According to r2SCAN, Zr5Ir6In (Immm) has a shortest Ir–In distance of 2.82 Å and a shortest Zr–Ir distance of 2.82 Å.
At the r2SCAN+rVV10 level, Sr2HgBiAs (P21/m) shows a V/N of 33.2 Å³ per atom.
According to r2SCAN, ScCoNi2C (P4/mmm) has a volume-specific absorption cross-section σ_abs/V of a small sphere in H₂O (400–700 nm) of 14 μm²/μm³ and a volume-specific absorption cross-section σ_abs/V of a small sphere in H₂O (700–1350 nm) of 6.1 μm²/μm³.
At the r2SCAN level, PuRhAsH (P4/nmm) shows a net spin moment of 0.00 μ_B/atom.
At the r2SCAN level, TiVMo4 (C2/m) shows a principal component of the electric field gradient at the titanium site of 0.45 ×10²¹ V/m², a Ti quadrupolar asymmetry parameter ηQ of 0.16, a magnitude of CQ(Ti) of 2.70 MHz, a highest nuclear quadrupole resonance frequency of titanium of 0.576 MHz, a principal component of the electric field gradient at the vanadium site of -0.46 ×10²¹ V/m² and a V quadrupolar asymmetry parameter ηQ of 0.61.
At the r2SCAN+rVV10 level, Ca5As8 (C2/m) shows a V/N of 25.1 Å³ per atom.
At the HSE06 level, Ca2P2Se6 (R-3) shows a calculated energy band gap of 3.25 eV.
According to r2SCAN, K3VO3S (P21/m) has a CBM effective mass of 6.60 m_0.
At the r2SCAN level, Rh4Zn2SnGe (P4/mmm) shows a V/N of 14.2 Å³ per atom.
At the r2SCAN+rVV10 level, CuInGa4Te8 (P-42m) shows a hole effective mass in the ab plane of 0.46 m_0 and a hole effective mass along the c axis of 1.2 m_0.
At the r2SCAN level, CaPd2In2 (P21/m) shows a lightness in the CIE L*a*b* color space of 79, a CIE a* of 4, a CIE 1976 b* coordinate of 8 and a CIE 1976 a,b chroma of 9.
At the r2SCAN level, FeCo2Ge4 (C2/m) shows a shortest Co–Ge distance of 2.26 Å and a shortest Fe–Ge distance of 2.33 Å.
At the r2SCAN+rVV10 level, Fr2PCl7 (Fm-3m) shows a CBM effective mass of 0.46 m_0.
According to r2SCAN+rVV10, RbPdSe (C2/m) has a plasma energy of 3.11 eV, an rms electron group velocity at EF of 6.45 ×10⁵ m/s, a ρ·λ of 34.3 ×10⁻¹⁶ Ω m², a smallest principal plasma frequency of 0.14 eV, a maximum Drude plasma frequency of 5.03 eV and a best-axis ρλ of 13.5 ×10⁻¹⁶ Ω m².
At the r2SCAN level, CePdIn (P-62m) shows a principal component of the electric field gradient at the indium site of -4.21 ×10²¹ V/m², an In quadrupolar asymmetry parameter ηQ of 0.37, a magnitude of CQ(In) of 78.6 MHz and a highest nuclear quadrupole resonance frequency of indium of 13.0 MHz.
According to r2SCAN+U, Ba2NiTaO6 (Fm-3m) has a reflectance at 450 nm of 8 %, a reflectance at 550 nm of 5 %, a reflectance at 633 nm of 1 % and a reflectance at 650 nm of 1 %.